Simulation summary

| formula | symmetry | system | functional | result |
|---|---|---|---|---|
| FeGeSi | Fmmm | -1.5% biaxial strain in the (001) plane | DFT (PBEsol) | longest distance from Ge to its first shell of neighbours 3.068 Å; strain normal to the (001) plane 0.839 % |
| ordered Si0.5Ge0.375Sn0.125 | Cm, No. 8 | uniaxial [010] strain of +1.6% | DFT (PBE) | longest distance from Ge to its first shell of neighbours 2.605 Å; mean transverse strain -0.319 % |